First-principles data

With r²SCAN+rVV10, we obtain for single Cs adatom on a free-standing pristine 1T-HfS2 monolayer (relaxed adsorption geometry) a QTAIM charge of Cs of 0.90 e and a minimum Cs–S distance of 3.38 Å. With transition-state theory on HSE06-D3(BJ)//r²SCAN+rVV10, we obtain for the reaction C5H9O2* + H* → tBuCOOH at a full inhibitor layer of pivalic acid (bound by tBuCOOH + OH* → C5H9O2* + H2O; 3.3 per nm²) on amorphous HfO2 with 6.7 OH per nm² (1.19 nm² cell) (remark: r2SCAN+rVV10 missed its lab check on layers' densities and losses; from a constrained structure, not a true saddle; one patch of a glass that a learned potential made; with estimated vibrations) a log10 of the net rate per site in s⁻¹ at 150 °C, ignoring competing reactions of -9.2, a log10 of the net rate per site in s⁻¹ at 250 °C, ignoring competing reactions of -3.8, a log10 of the net rate per site in s⁻¹ at 350 °C, ignoring competing reactions of -0.2 and a log10 of the net rate per site in s⁻¹ at 450 °C, ignoring competing reactions of 2.3.